DFT results

## Ag₂GaAlS₄ (I4̄), neutral missing S atom, 32-atom simulation cell
HSE06@PBE results
calculated maximum bandgap in the neighbourhood of the Fermi energy: 2.294 eV
calculated occupied-unoccupied gap: 2.294 eV

## B1 ScN, neutral missing Sc atom, 54-atom supercell, Sc-rich conditions
DFT-PBEsol results
remark: doubtful: it includes the strain energy of another functional's geometry
formation enthalpy: 9.6 eV

## RuCuAl₄ (P4/mmm)
DFT-PBE results
DOS near EF (about ±0.2 eV): 0.482 states/eV per atom

## ZrCo₂ (Fd3̄m), Al incorporated on the Co sublattice, sublattice concentration 1/16
DFT-PBEsol results
substitution energy: -0.6 eV

## ordered PbS₀.₅Se₀.₅ (P4/nmm)
DFT-r2SCAN results
unit-cell parameter a: 4.298 Å
c-axis length: 12.18 Å

## ordered Sn₀.₂Si₀.₈C (Cm), neutral Si interstitial, 30-atom simulation cell, with respect to the elemental phases
PET-OMat-S (machine-learned potential) results
formation enthalpy: 8.3 eV

## ZrTa2Si9C12 (P31m)
DFT-PBEsol results
cell volume per atom: 11 Å3/atom

## CaAg (Cmcm), (010) surface plane, film 22.8 angstroms in thickness
PW91 results
remark: doubtful
DOS near EF (about ±0.2 eV): 0.689 states/eV per atom

## YSc₂InN₄ (I4/mmm), (100) surface plane, film 7.0 angstroms in thickness
DFT-PBEsol results
ionisation energy: 3.8 eV

## CsKY₂Cd₂N₄ (I4̄2m)
PW91 results
remark: doubtful: the gap is so narrow that the bands may be inverted
directional harmonic mean hole mass ⟨1/mh*⟩⁻¹: 1.847 m_e

## WRu₂IrO₈ (Cmmm), neutral missing O atom (next to 2 Ru and 1 W), 24-atom simulation cell, with respect to the elemental phases
DFT-PBEsol results
formation enthalpy: 4.4 eV

## Ag10P2S8ICl3 (Cm)
DFT-r2SCAN results
excess enthalpy over a mechanical mixture of Amm2 Ag₅PS₄I₂ and Amm2 Ag₅PS₄Cl₂: -1.361 meV/atom

## BaCoO₂ (P3₁21)
DFT (LDA) results
spin polarization P close to the Fermi level: -60.75 %
largest local magnetic moment (spin contribution): 2.124 Bohr magnetons

## Zr₂AlC MAX phase (P6₃/mmc)
DFT-r2SCAN results
unit-cell parameter a: 3.319 Å
c-axis length: 14.59 Å
experiment: a = 3.32, c = 14.56 Å

## rutile GeO₂ (P4₂/mnm), (101) surface plane, film 12.1 angstroms in thickness
HSE06@PBE results
calculated band gap: 3.6 eV
experiment: bulk GeO2 (rutile, P42/mnm): band gap 4.68 eV

## ordered AlP₀.₂As₀.₈ (R3m), neutral missing Al atom (site 5 of 5), 30-atom simulation cell, with respect to the elemental phases
MACE-MPA-0+D3(BJ) (machine-learned potential) results
formation enthalpy: 3.7 eV

## PbSnSe₂ (P1), neutral missing Se atom (site 4 of 6), 24-atom simulation cell
DFT-PBEsol results
average outward relaxation of the first-neighbor shell around the defect: -0.097 Å
largest displacement of a host atom: 0.240 Å

## FeI₂, Ga incorporated on the Fe sublattice in a sheet, doped with 25% gallium, biaxially strained in-plane by +0.5%
DFT-PBE results
remark: not the ground state
spin polarization P close to the Fermi level: -78.69 %
net magnetic moment of the simulation cell (spin only): 11.51 Bohr magnetons
largest local magnetic moment (spin contribution): 3.333 Bohr magnetons

## Pb₂SnS₂Se (Cm), (010) surface plane, film 4.3 angstroms in thickness
PBE0@PBE results
calculated lowest direct band-gap energy E_dir: 2.882 eV

## MnFeCoNi (Pmm2), (110) surface plane, film 4.0 angstroms in thickness
r²SCAN+rVV10 results
DOS near EF (about ±0.2 eV): 0.702 states/eV per atom
spin polarization P close to the Fermi level: -53.08 %
largest local magnetic moment (spin contribution): 3.887 Bohr magnetons

## HfZrSi2 (P21/m), (100) surface, 5.3 Å film
DFT-PBE results
DOS near EF (about ±0.2 eV): 0.610 states/eV per atom

## ordered Sn₀.₅Si₀.₅O₂ (I4₁md)
DFT-r2SCAN results
remark: doubtful: the cell and its end members may not have kept one structure
excess enthalpy over a mechanical mixture of P42/mnm SnO₂ and P42/mnm SiO₂: 142 meV/atom

## CoRhAgCu (P1)
DFT-PBEsol results
enthalpy of formation: 0.2 eV per atom

## Nb₂OC (Imm2), neutral missing Nb atom (next to 4 C and 2 O), 36-atom simulation cell, with respect to the elemental phases
DFT-PBEsol results
formation enthalpy: 4.1 eV